Computed values

r²SCAN+rVV10 run on Tl2KBSe3 in P21/m finished: K 3p orbital occupancy per atom = 6.0, centre of gravity of the occupied K 3p states with respect to the top of the valence band = -14.16 eV, Tl 6s orbital occupancy per atom = 1.8, centre of gravity of the occupied Tl 6s states with respect to the top of the valence band = -4.82 eV, Tl 6p orbital occupancy per atom = 1.0, B 2p orbital occupancy per atom = 2.3
r2SCAN run on bismuth palladium sulfide (BiPdS) in P213 finished: real dielectric function ε1(633 nm) = 3.7, Im(ε) at 633 nm = 18
r2SCAN run on YIr2Si in I41/amd finished: 11 component of the elastic stiffness tensor in Voigt notation = 284 GPa, 12 component of the elastic stiffness tensor in Voigt notation = 126 GPa, 13 component of the elastic stiffness tensor in Voigt notation = 143 GPa, 33 component of the elastic stiffness tensor in Voigt notation = 316 GPa, 44 component of the elastic stiffness tensor in Voigt notation = 56.5 GPa, 66 component of the elastic stiffness tensor in Voigt notation = 105 GPa
r2SCAN run on MnPt5Ga in P4/mmm finished: plasma frequency = 5.34 eV, √⟨v_F²⟩ = 4.91 ×10⁵ m/s, resistivity–mean free path product (ρλ) = 10.1 ×10⁻¹⁶ Ω m², minimum plasma frequency = 4.73 eV, largest intraband plasma frequency = 5.62 eV, ρ0λ along the best axis = 9.54 ×10⁻¹⁶ Ω m²
r2SCAN run on Zr4C2SbAs in P-6m2 (remark: metallic, and in good metals electrons carry most of the heat) finished: electronic thermal conductivity from the Wiedemann–Franz law at 300 K = 8.7 W/m·K, B/G = 2.42, longitudinal speed of sound = 5.82 km/s, transverse sound velocity = 3.00 km/s, average speed of sound = 3.36 km/s, characteristic Debye temperature Θ = 388 K, glass limit of κ_lat = 0.99 W/m·K
r²SCAN shifted to the HSE06 gap run on strontium magnesium rhodium oxide (Sr2MgRhO5) in Cmc21 finished: na(589 nm) = 0.25, index of refraction along b at a wavelength of 589 nm = 2.46, RI at 589 nm (along c) = 2.11
r2SCAN run on intermetallic FrCs8 in I4/mmm finished: density of states at the Fermi level = 1.29 per eV per atom
r²SCAN+U run on gallium uranium chloride (Ga2UCl6) in P21/c finished: net spin moment = 0.22 μ_B/atom
r²SCAN+U run on manganese rhenium oxide (Mn3ReO6) in P1 finished: V/N = 11.0 A^3/atom
r2SCAN run on intermetallic ScMgCu4Sn2 in P4/mmm finished: Sc 3d orbital occupancy per atom = 2.2, band center ε_3d − EF of occupied Sc states = -2.34 eV, Cu 3d orbital occupancy per atom = 9.8, band center ε_3d − EF of occupied Cu states = -3.77 eV, Sn 5s orbital occupancy per atom = 1.5, band center ε_5s − EF of occupied Sn states = -8.62 eV
r2SCAN run on sodium strontium uranium sulfide (Na2SrUS4) in I-4m2 finished: average Na Bader charge = 0.86 e, average Sr Bader charge = 1.51 e, average U Bader charge = 2.14 e, average S Bader charge = -1.34 e
HSE06 run on barium copper zinc antimonide (Ba3Cu2Zn2Sb4) in P-3m1 finished: calculated bandgap = 0.00 eV
r2SCAN run on intermetallic Y3Pd7 in C2/m finished: formation energy = -0.88 eV per atom
r²SCAN+U run on potassium manganese oxide (K4Mn2O7) in C2/m finished: effective mass of electrons = 8.60 m₀
r²SCAN+U run on silver molybdenum fluoride (AgMoF6) in P-1 finished: minimum molybdenum–fluorine bond distance d_min = 1.88 Å, minimum silver–fluorine bond distance d_min = 2.38 Å
r²SCAN+rVV10 run on CrTeSe in P3m1 finished: bulk resistivity times mean free path along the axis where the product is largest = 42.0 ×10⁻¹⁶ Ω m², spin polarisation of the current = 25 %
r2SCAN run on thulium iridium germanide (TmIrGe) in Pnma finished: density of states at the Fermi level = 0.29 per eV per atom
r2SCAN run on PdNi3Zr2HfAs4 in Pm finished: EFG Vzz (Hf) = -16.1 ×10²¹ V/m², asymmetry parameter of the electric field gradient at Hf = 0.82, Hf NQCC (absolute value) = 1312 MHz, frequency of the uppermost Hf NQR line = 261 MHz
r2SCAN run on Ti6SiC4 in Cmcm finished: ratio of absorption cross-section to particle volume for a small sphere suspended in water at wavelengths of 400 to 700 nm = 12 μm²/μm³, ratio of absorption cross-section to particle volume for a small sphere suspended in water at wavelengths of 700 to 1350 nm = 5.3 μm²/μm³
r2SCAN run on intermetallic CaRuGa4 in Pmma, ruthenium-99 Mössbauer spectra finished: δ(Ru) relative to metallic Ru = -0.33 mm/s, quadrupole coupling eQV_zz at the Ru site = 0.14 mm/s, EFG Vzz (Ru) = 1.75 ×10²¹ V/m², asymmetry parameter of the electric field gradient at Ru = 0.88
r²SCAN+rVV10 shifted to the HSE06 gap run on C14H14Cl2N2O4 in P-1 finished: threshold energy for direct absorption of 1 per micrometer = 5.13 eV, calculated absorption edge offset above Eg = 0.21 eV, threshold energy for direct absorption of 10 per micrometer = 5.35 eV, absorption coefficient at 589 nm from direct transitions = 0.00 per μm, ideal PCE at 0.5 μm absorber thickness (direct transitions only) = 0.0 %
r²SCAN+rVV10 run on silver antimonide (AgSb2) in P-3m1 finished: width of the hyperbolic region = 0.00 eV, ⟨ε2^inter⟩ (800–2500 nm) = 33
r2SCAN run on intermetallic HfZrPd2 in Pmc21 finished: bulk resistivity times mean free path along the axis where the product is largest = 20.4 ×10⁻¹⁶ Ω m²
r2SCAN run on intermetallic LuCoGa5 in P4/mmm finished: λ_dip (reflectance) = 610 nm, R_min at the reflectivity dip = 51 %